r2SCAN+SOC predicts that a neutral Hf-site vacancy (VHf) in YHfGe (P4/nmm) (24-atom cell, from the pure elements) (remark: doubtful: it includes the strain energy of another functional's geometry) has an E_form of 1.8 eV.
BLYP gives a neutral Ac interstitial in AcHgO6I (P312) (27-atom cell, from the pure elements) (remark: doubtful: it includes the strain energy of another functional's geometry) an E_form of -2.9 eV.
WC predicts that a neutral Si self-interstitial (Siᵢ) in V₂SiN₂S₂ (P6̄m2) (28-atom cell, from the pure elements) (remark: doubtful: it includes the strain energy of another functional's geometry) has an E_form of 6.9 eV.
PBEsol gives a neutral In-site vacancy (VIn) (site 4 of 7) in In₇As₃Sb₄ (Cm) (42-atom cell, from the pure elements) an E_form of 1.9 eV.
r2SCAN gives a neutral N vacancy (next to 6 Hf) in MgHf3N4 (Pm-3m) (32-atom cell, from the pure elements) (remark: doubtful) an E_form of 4.0 eV.
PBEsol predicts that a neutral Rh-site vacancy (VRh) (site 1 of 3) in La₂HfRh₄Ge₃ (P4̄m2) (30-atom cell, from the pure elements) has an E_form of 2.1 eV.
HSE06 predicts that a neutral Fe vacancy in FePtNi2 (I4/mmm) (32-atom cell, from the pure elements) (remark: doubtful: it includes the strain energy of another functional's geometry) has an E_form of 1.6 eV.
SOGGA11 gives a neutral O self-interstitial (Oᵢ) in AgInGeO₄ (I4̄) (28-atom cell, from the pure elements) (remark: doubtful: it includes the strain energy of another functional's geometry) an E_form of 1.6 eV.
HSE06 predicts that a neutral Al vacancy (site 2 of 3) in Ba2ZnGa3Al4 (P-4m2) (30-atom cell, from the pure elements) (remark: doubtful: it includes the strain energy of another functional's geometry) has an E_form of 1.1 eV.
r2SCAN+rVV10 predicts that a neutral O vacancy (site 4 of 4) in UPb2TeO8 (P21/c) (24-atom cell, from the pure elements) has an E_form of 2.0 eV.
HSE06 predicts that a neutral Ga-site vacancy (VGa) (site 2 of 2) in ordered In₀.₂Ga₀.₈N (Imm2) (30-atom cell, from the pure elements) (remark: doubtful: it includes the strain energy of another functional's geometry) has an E_form of 7.8 eV.
MACE-MPA-0 (machine-learned potential) predicts that a neutral Al-site vacancy (VAl) (site 2 of 6) in Ru₃NiAl₆ (Amm2) (30-atom cell, from the pure elements) has an E_form of 2.0 eV.
HSE06 gives a neutral Ag interstitial in Ag2CuAl9 (P-3) (36-atom cell, from the pure elements) (remark: doubtful: it includes the strain energy of another functional's geometry) an E_form of 1.1 eV.
PBEsol gives a neutral As vacancy (site 1 of 2) in K2As3 (Fmmm) (30-atom cell, K-rich) an E_form of 0.4 eV.
LDA gives a neutral interstitial Li atom (Liᵢ) in PbGe₂Br₆ (R3̄m) (36-atom cell, from the pure elements) (remark: doubtful: it includes the strain energy of another functional's geometry) an E_form of -0.7 eV.
r2SCAN+SOC gives a neutral Se-site vacancy (VSe) (site 2 of 2) in ordered ScSe₀.₈S₀.₂ (Immm) (30-atom cell, from the pure elements) (remark: doubtful: it includes the strain energy of another functional's geometry) an E_form of 4.0 eV.
MACE-MPA-0 (machine-learned potential) gives a neutral Cd-on-Zn antisite in CdZn2STe2 (I-4m2) (30-atom cell, from the pure elements) an E_form of 0.0 eV.
MACE-MPA-0 (machine-learned potential) gives a neutral Bi-site vacancy (VBi) (site 1 of 3) in Bi₂S₃ (P1̄) (30-atom cell, Bi-rich) an E_form of 2.1 eV.
r2SCAN predicts that a neutral Bi self-interstitial (Biᵢ) in Ba₄BiSe₂ (I4₁/amd) (28-atom cell, from the pure elements) has an E_form of -1.7 eV.
N12 predicts that a neutral Fr-site vacancy (VFr) in FrHClBr (Pm) (32-atom cell, from the pure elements) (remark: doubtful: it includes the strain energy of another functional's geometry) has an E_form of 4.5 eV.
MACE-MPA-0 (machine-learned potential) gives a neutral Nb antisite on the Ru site (NbRu) (4-fold site) in Nb₃Ru₅B₂ (P4/mbm) (40-atom cell, from the pure elements) an E_form of 1.1 eV.
r2SCAN gives a neutral Ta vacancy in TiTaSn4 (I4/mcm) (24-atom cell, from the pure elements) (remark: doubtful) an E_form of 1.2 eV.
SevenNet-0 (machine-learned potential) gives a neutral Mo antisite on the Nb site (MoNb) in TiNbMo₆ (P4/mmm) (32-atom cell, from the pure elements) an E_form of 0.6 eV.
r2SCAN predicts that a neutral Au-site vacancy (VAu) (next to 8 Ag and 4 Au) in Au₅Ag₄In₂ (Pbam) (44-atom cell, from the pure elements) has an E_form of 0.7 eV.
HSE06 gives a neutral B antisite on the Ni site (BNi) in ScIr₂NiB (P4/mmm) (30-atom cell, from the pure elements) (remark: doubtful: it includes the strain energy of another functional's geometry) an E_form of 0.8 eV.
PBEsol predicts that a neutral S antisite on the Pd site (SPd) in PdAgS₄ (P2/c) (24-atom cell, from the pure elements) (remark: doubtful: the cell's symmetry or starting geometry may have kept it from a lower structure) has an E_form of 1.5 eV.
r2SCAN predicts that a neutral Mg-site vacancy (VMg) in ordered Mg₀.₅Hg₀.₅Se (I4̄2d) (32-atom cell, from the pure elements) has an E_form of 5.1 eV.
PBEsol predicts that a neutral O interstitial in CdO (P63mc) (32-atom cell, O-rich) has an E_form of 1.4 eV.
HSE06 gives a neutral Cd antisite on the Ge site (CdGe) in SrCd₂Ge₂ (I4/mmm) (25-atom cell, from the pure elements) (remark: doubtful: it includes the strain energy of another functional's geometry) an E_form of -0.2 eV.
PBEsol gives a neutral Si antisite on the Ru site (SiRu) in MgRuSi₄ (Fmmm) (24-atom cell, from the pure elements) (remark: doubtful: it relaxed to a cell whose proportions differ from the given one's by over 8%) an E_form of 5.1 eV.
OFR2 predicts that a neutral In self-interstitial (Inᵢ) in Au₉AgIn₂ (P4/mmm) (24-atom cell, from the pure elements) (remark: doubtful: it includes the strain energy of another functional's geometry) has an E_form of 2.8 eV.
optB86b-vdW gives a neutral Te-site vacancy (VTe) (site 2 of 5) in W₃MoSe₃Te₅ (Cm) (24-atom cell, from the pure elements) (remark: doubtful: it includes the strain energy of another functional's geometry) an E_form of 2.7 eV.